PmCu3 in P6_3/mmc, hexagonal; DFT (r2SCAN); Fermi-surface variation of the superconducting energy gap Δ calculated with r2SCAN: 63 %; coherence length ξ of the defect-free superconductor calculated with the r2SCAN functional: 247 nm; London penetration depth λL in the clean limit: 57 nm; r2SCAN product λ⟨ω²⟩ of EPC constant and mean square phonon frequency: 79 meV²; ω_log (r2SCAN): 7.9 meV